First-principles data

Formula & Space group & System & Functional & Remark & Result & experimental value \\
\hline
Ni$_{16}$TlAl$_{10}$P$_{2}$ & P4/mmm & - & r2SCAN & - & net magnetic moment 0.00 μB per atom & - \\
ScVGa$_{4}$ & I$\bar{4}$m2 & - & r2SCAN & - & density 6.42 g/cm³; energy above competing phases 113 meV/atom; cohesive energy 3.71 eV/atom; states at Fermi level 0.39 per eV per atom & - \\
Cu4Ge & I4/m & (121) surface & r2SCAN & on (121), next to Cu & barrier to splitting adsorbed H2O in r2SCAN 1.22 eV; barrier to splitting gaseous H2O in r2SCAN 0.89 eV; energy of H2O's fragments side by side in r2SCAN -0.42 eV; transition-state energy for splitting H2O in r2SCAN 0.89 eV & - \\
ZnSc$_{4}$N$_{3}$ & P6$_{3}$/mmc & - & r2SCAN & - & volume 13.6 Å³ per atom & - \\
ordered TiGa$_{0.5}$Al$_{0.5}$ (101) & P4/mmm & - & r2SCAN & - & surface energy 2.00 J/m² & - \\
β-zinc molybdenum oxide & - & - & HSE06 & - & calculated band gap 3.56 eV & band gap = 3.22 eV (wolframite) \\
Cd4ZnS5 & P3m1 & - & r²SCAN+rVV10 & - & density 4.70 g/cm³; energy above competing phases 23 meV/atom; cohesive energy 3.04 eV/atom & - \\
CsTaS$_{3}$ & P2$_{1}$ & - & DD-r²SCANH with spin-orbit coupling & - & excess of the least direct gap over the band gap by DD-r2SCANH 0.00 eV & - \\
Li2PtAl2 & R-3m & - & r2SCAN & - & volume 14.3 Å³ per atom & - \\
Zn$_{10}$Ti$_{19}$O$_{48}$ & P1 & - & HSE06 & - & formation energy -2.76 eV per atom & - \\
Ge$_{2}$Nb$_{3}$Te$_{5}$ & Pm$\bar{3}$m & - & r2SCAN & the magnetic order is undecided & largest atomic moment 0.60 μB; magnetisation 0.10 T; size of the spin polarisation at Fermi level 91 %; lead of parallel spins over the best other order 2 meV per magnetic atom & - \\
Zr(CO$_{3}$)(OH)$_{2}$ & P2$_{1}$ & - & r²SCAN+rVV10 & - & net magnetic moment 0.00 μB per atom & - \\
CaMgSnSiP$_{4}$ & Pc & - & r2SCAN & - & density 2.88 g/cm³; energy above competing phases 74 meV/atom; cohesive energy 3.72 eV/atom & - \\
La$_{3}$Au$_{8}$Ga$_{3}$ & C2/m & - & r2SCAN & - & calculated band gap 0.00 eV & - \\
RbSb & P2$_{1}$/c & - & r²SCAN+rVV10 & - & density 4.14 g/cm³; energy above competing phases -43 meV/atom; cohesive energy 2.37 eV/atom & RbSb (phase not stated): density = 4.08 g/cm³ (X-ray) \\
hexagonal CoNiP & P-62m & (10-10) surface, no spin & r2SCAN & - & work function 4.85 eV & - \\